First-principles data

When K2Cu3CoF12 [P-1] is calculated with r²SCAN+U, the me* is 2.80 m₀.